tetragonal WNb2Rh3 (P4/mmm, #123) by SevenNet-l3i5 (machine-learned potential) -> bulk modulus B0 243 GPa
GaAl3N3P (Amm2) by vdW-DF3-opt2 -> bulk modulus B0 145 GPa
CsLiCdO2 (P3m1) by DFT (PBEsol) -> bulk modulus B0 60 GPa
triclinic MgZnI3Br (P1, #1) by rVV10 -> bulk modulus B0 10 GPa
hexagonal Sc3Cu2Sn3 (P-62m, #189) by DFT (PBEsol) -> bulk modulus B0 77 GPa
trigonal Ga6As5Sb (P3m1, #156) by GFN1-xTB (tight binding) -> bulk modulus B0 56 GPa
tetragonal Sc4N3 (I4/mmm, #139) by DFT (PBEsol) -> bulk modulus B0 170 GPa
orthorhombic Hf3SeS2 (Cmcm, #63) by PET-MAD-S 1.6 (machine-learned potential) -> bulk modulus B0 149 GPa
monoclinic K2GaInO4 (P2/m, #10) by MACE-MPA-0+D3(BJ) (machine-learned potential) -> bulk modulus B0 102 GPa
hexagonal Mg4IrAuIn2 (P-6m2, #187) by DFT (PBEsol) -> bulk modulus B0 82 GPa
orthorhombic TaZrC2 (Pmmn, #59) by DFT (PBEsol) -> bulk modulus B0 288 GPa
hexagonal Hf2Zr2Al3 (P6/mmm, #191) by PET-OMat-S (machine-learned potential) -> bulk modulus B0 103 GPa
Mo2Cr3Fe (R-3m) by DFT (PBEsol) -> bulk modulus B0 286 GPa
trigonal CdGa2SnO6 (P-3m1, #164) by rVV10 -> bulk modulus B0 99 GPa
triclinic MgIn2Se2S2 (P1, #1) by PET-MAD-S 1.6 (machine-learned potential) -> bulk modulus B0 32 GPa
trigonal Fe3TiSi2 (P-3m1, #164) by PET-OMAD-S (machine-learned potential) -> bulk modulus B0 231 GPa
monoclinic Cs3RbPd2Se4 (C2, #5) by PET-OMAD-S+D3(BJ) (machine-learned potential) -> bulk modulus B0 34 GPa
rhombohedral HgSc4As4S (R3m, #160) by MACE-MPA-0 (machine-learned potential) -> bulk modulus B0 53 GPa
tetragonal Sc3CoPd2 (P4/mmm, #123) by DFT (PBEsol) -> bulk modulus B0 124 GPa
tetragonal Hf2PtNiGe2 (P-4m2, #115) by DFT (PBEsol) -> bulk modulus B0 159 GPa
tetragonal BaMgZrSe4 (P4/nbm, #125) by PET-OMAD-S+D3(BJ) (machine-learned potential) -> bulk modulus B0 29 GPa
monoclinic Sr2Ag2HfSe5 (C2/m, #12) by PET-MAD-S 1.6 (machine-learned potential) -> bulk modulus B0 57 GPa
tetragonal MnCuAl (P4/nmm, #129) by MACE-MPA-0 (machine-learned potential) -> bulk modulus B0 153 GPa
rhombohedral Sb2ScAlO6 (R3m, #160) by DFT-LDA -> bulk modulus B0 110 GPa
InAl2AsPSb (C2) by N12 -> bulk modulus B0 66 GPa
monoclinic PtAg2Cu3 (P2/m, #10) by DFT (PBEsol) -> bulk modulus B0 165 GPa
tetragonal Ta3FeRh2 (P4/mmm, #123) by HSE06 hybrid DFT -> bulk modulus B0 258 GPa
orthorhombic Be2Cd2STe3 (Pmm2, #25) by PET-MAD-S 1.6 (machine-learned potential) -> bulk modulus B0 51 GPa
cubic HfRuTe (F-43m, #216) by DFT (PBEsol) -> bulk modulus B0 159 GPa
TiAl3-type TaPt3 by DFT (PBEsol) -> bulk modulus B0 295 GPa
hexagonal LiBeAs (P6_3mc, #186) by PET-MAD-S 1.6 (machine-learned potential) -> bulk modulus B0 68 GPa
Y3LuGaB3 (Cm) by MACE-MPA-0 (machine-learned potential) -> bulk modulus B0 58 GPa